First-principles data

Crystal, Space group, System, Method, Remark, max. atomic spin moment m_s [μ_B]
MgBi2O6 (magnesium bismuth oxide), P42/mnm, "Sc on the Bi site (ScBi), 1 in 8", DFT-r2SCAN, -, 0.403
GdTl9Te6 (gadolinium thallium telluride), I4/m, -, MS-PBEl, -, 6.839
In2VO5, Cmcm, "(001) surface, 10.3 Å film", DFT-r2SCAN, -, 0.783
cubic CsF3V, -, -, DFT-r2SCAN, -, 2.463
NdScO3, Pnma, "(001) surface, 11.1 Å film", DFT-PBEsol, -, 2.891
UTi2O6 (uranium titanium oxide), C2/m, -, DFT-HSE06, -, 1.635
CoS26 (cobalt sulfide), P1, -, rVV10, -, 0.935
BaFeIO6 (11-20), P312, 5.2 Å film, r²SCAN+rVV10, not the ground state, 2.080